Calculated properties

[revPBE] elpasolite YNaCs₂Cl₆: electron effective mass = 1.57 m_e
[LAK] SnZrPb₂Se₆ (space group #8): electron effective mass = 0.67 m_e
[PBE+D3(BJ)] Ga₆Se₅S (space group #8): electron effective mass = 0.12 m_e
[LDA] ordered InBr₀.₅I₀.₅ (space group #8), (001) in-plane biaxial strain of +1%: electron effective mass = 0.18 m_e
[rev-vdW-DF2] SnPb3Br8 (space group P-6m2): electron effective mass = 0.91 m_e
[r²SCAN+rVV10] WMo3S3Te5 (space group Cm), +1.2% shear strain between [010] and [001]: electron effective mass = 0.62 m_e
[PBE] Ta₂ScAlO₈ (space group #82) (remark: doubtful): electron effective mass = 1.42 m_e
[r2SCAN] Co₂MgO₃ (space group #36) (remark: doubtful): electron effective mass = 5.44 m_e
[PBE] cubic double perovskite AlSr₂SbO₆, +0.75% [110] uniaxial strain: electron effective mass = 0.27 m_e
[r2SCAN] SnZrMg₄O₈ (space group #10), (001) in-plane biaxial strain of +4.5%: electron effective mass = 0.41 m_e
[PBE] raspite (WPbO₄) (remark: doubtful): electron effective mass = 1.59 m_e
[PBEsol] Sc2GeHfO6 (space group R-3), at 3 GPa: electron effective mass = 1.22 m_e
[PBEsol] PbLi₈O₆ (space group #148), [1-100]–[0001] shear strain: +2.25%: electron effective mass = 0.67 m_e
[r2SCAN] Sc₂CdTe₄ (space group #82), -1.5% [001] uniaxial strain: electron effective mass = 0.57 m_e
[LDA] W4S3Se5 (space group P3m1), +1% biaxial strain in the (0001) plane: electron effective mass = 0.40 m_e
[PBE] FeLiC₂O₆ (space group #155) (remark: doubtful): electron effective mass = 5.76 m_e
[LDA] ordered Sn₀.₅Ge₀.₅S₂ (space group #82) (remark: doubtful: it relaxed to a cell whose proportions differ from the given one's by over 8%): electron effective mass = 0.26 m_e
[LDA] ordered W₀.₅Mo₀.₅SeTe (space group #187), (0001) in-plane biaxial strain of -1.2%: electron effective mass = 0.41 m_e
[rSCAN] K3NaS2O8 (space group P-3m1), +2.4% biaxial strain in the (10-10) plane: electron effective mass = 0.51 m_e
[PBE] SnSi₆C₇ (space group #160), pressurized to 4 GPa: electron effective mass = 0.43 m_e
[PBEsol] YGe2NbO8 (space group I-4), +2% uniaxial strain along [100] (remark: doubtful: the k-points may have missed a band edge, or a crossing of bands): electron effective mass = 2.12 m_e
[WC] PbBaN₂C₂S₂Cl₂ (space group #6), -2.4% strain along [010], no Poisson relaxation: electron effective mass = 0.84 m_e
[PBE] Sr₂H₃I (space group #164), -1% [1-100] uniaxial strain (remark: doubtful): electron effective mass = 0.57 m_e
[LDA] Cd₄SbB₃O₁₀ (space group #8), (010) in-plane biaxial strain of -2%: electron effective mass = 0.91 m_e